Calculated properties

Crystal, Case, Theory, Remark, Result
InSb (F-43m) at a substitutional Zn doping level of 4.5×10²⁰ cm⁻³ (In-site dopant fraction x = 3.12%), "neutral dopants in a periodic supercell, lattice constants fixed at the undoped r2SCAN+rVV10 values, without SOC", LAK on r2SCAN geometries, not checked against measurements, "VBM energy of the doped crystal relative to the pristine VBM, after alignment at the host cores 0.049 eV; spectral weight retained by the valence band edge 99 %; Zn character of the VBM 0.9 %; ΔE_CBM (doped minus undoped, host cores aligned) 0.042 eV; conduction-band-edge spectral weight after doping 100 %; Zn-projected weight of the conduction-band edge 1.1 %"
ZnTe (F-43m) with 6.25% of the Te atoms replaced by As (1.1×10²¹ cm⁻³), "neutral dopants in a periodic supercell, lattice constants fixed at the undoped r2SCAN+rVV10 values, without SOC", TASK on r2SCAN geometries, not checked against measurements, "VBM energy of the doped crystal relative to the pristine VBM, after alignment at the host cores 0.130 eV; spectral weight retained by the valence band edge 96 %; As character of the VBM 7.0 %; ΔE_CBM (doped minus undoped, host cores aligned) 0.039 eV; conduction-band-edge spectral weight after doping 99 %; As-projected weight of the conduction-band edge 3.4 %"
2H-MoS2 (P63/mmc) with Cl on 2.08% of the S sites (7.7×10²⁰ cm⁻³), "bulk layered crystal, periodic array of neutral dopants, at the undoped r2SCAN+rVV10 lattice, site symmetry m, no spin-orbit coupling", r2SCAN on r2SCAN+rVV10 geometries, "not checked against measurements; another form is close in energy, and other methods may prefer it", "VBM energy of the doped crystal relative to the pristine VBM, after alignment at the host cores -0.016 eV; spectral weight retained by the valence band edge 98 %; Cl character of the VBM 0.2 %; valence band edge spin splitting (minority minus majority) 0.020 eV; ΔE_CBM (doped minus undoped, host cores aligned) -0.055 eV; conduction-band-edge spectral weight after doping 87 %"
ZnTe (F-43m) with 6.25% of the Te atoms replaced by Sb (1.1×10²¹ cm⁻³), "neutral dopants in a periodic supercell, lattice constants fixed at the undoped r2SCAN+rVV10 values, without SOC", HSE06 on r2SCAN geometries, not checked against measurements, "VBM energy of the doped crystal relative to the pristine VBM, after alignment at the host cores 0.253 eV; spectral weight retained by the valence band edge 87 %; Sb character of the VBM 16 %; ΔE_CBM (doped minus undoped, host cores aligned) 0.111 eV; conduction-band-edge spectral weight after doping 99 %; Sb-projected weight of the conduction-band edge 3.0 %"